## Ti5Se4 (No. 87), Te_{Se}, 1 in 12
DFT-LDA results
average DOS within approximately ±0.4 eV of the Fermi level: 0.799 states/eV per atom